Simulation summary

Crystal & Symmetry & Method & rms vibrational amplitude of rubidium along a single axis at T = 298 K [Å] & rms vibrational amplitude of strontium along a single axis at T = 298 K [Å] & rms vibrational amplitude of boron along a single axis at T = 298 K [Å] & rms vibrational amplitude of oxygen along a single axis at T = 298 K [Å] \\
\hline
RbSr$_{4}$(BO$_{3}$)$_{3}$ & Ama2, #40 & r²SCAN & 0.112 & 0.082 & 0.079 & 0.097 \\